Crystal, Symmetry, Functional, Remark, Result, expt.
BaGaSn, P63/mmc, DFT (r2SCAN), -, "plasma energy ħω_p 2.52 eV; RMS Fermi velocity 4.08 ×10⁵ m/s; resistivity–mean free path product (ρλ) 33.1 ×10⁻¹⁶ Ω m²; ωp,min 2.44 eV; largest principal plasma frequency 2.68 eV; ρλ product along the best axis 32.0 ×10⁻¹⁶ Ω m²", -
In₂S₃, Pbam, r2SCAN+rVV10, -, E_hull 73 meV/atom; energy of cohesion 3.60 eV per atom; D_calc 4.53 g/cc, "In2S3 (I41/amd): cohesive energy = 3.45 eV per atom (heats of formation); In2S3 (β, I41/amd): density = 4.63 g/cm³ (300 K)"
UTe₂I₂, C2/m, r2SCAN+rVV10, -, in-plane electron effective mass 11 m_0; density of states effective mass for electrons 8.6 m_0; 300 K effective density of conduction-band states NC 6.3e+20 cm⁻³; energy of the next same-spin conduction band above the lowest conduction band 0.00 eV; mh 8.1 m_0; hole mass mh along the layers 9.3 m_0, -
Cs2CeCl8, C2/m, r2SCAN+rVV10, -, principal component of the electric field gradient at the cesium site -3.50 ×10²¹ V/m²; EFG asymmetry (Cs) 0.83; magnitude of the Cs quadrupole coupling constant 0.291 MHz; maximum cesium nuclear quadrupole resonance (NQR) frequency 0.058 MHz; principal component of the electric field gradient at the cerium site 7.79 ×10²¹ V/m²; EFG asymmetry (Ce) 0.21, -
Na3CeZr2Te6, C2/m, r2SCAN+rVV10, -, average volume per atom 29.7 A^3/atom, -
C10H8Dy2N4O14S, C2/c, r2SCAN+rVV10, 4f levels left out, E_hull 103 meV/atom; D_calc 3.03 g/cc, -
Ba₂CuMn(P₂O₇)₂, P1, hybrid DFT (HSE06), -, calculated smallest direct gap 2.63 eV, -
Ge₄SiS₆, Cc, r2SCAN with spin–orbit coupling, -, Eg (r2SCAN+SOC) 1.72 eV, -
PaUAs₄, P4mm, DFT (r2SCAN), -, number of electrons in occupied 4s states per As atom 1.5; centroid of the occupied As 4s PDOS (EF = 0) -10.58 eV; number of electrons in occupied 4p states per As atom 3.3; centroid of the occupied As 4p PDOS (EF = 0) -2.78 eV, -
NaTl5I6, C2/m, r2SCAN+rVV10, -, electron effective mass m* along a direction tilted 8° from the reciprocal axis a* 0.32 m_0; electron effective mass at 8° from the c axis 0.36 m_0; me* along b 0.38 m_0, -
CaAg₂Bi₂, P2₁/m, r2SCAN+rVV10, -, calculated band gap in the presence of spin-orbit coupling 0.00 eV, -
Rh3GeB, P4/mbm, DFT (r2SCAN), -, shear modulus 77.2 GPa; E 208 GPa; Poisson's ratio σ 0.35; D_calc 9.99 g/cc; bulk modulus under hydrostatic loading 226 GPa; AU 0.72, -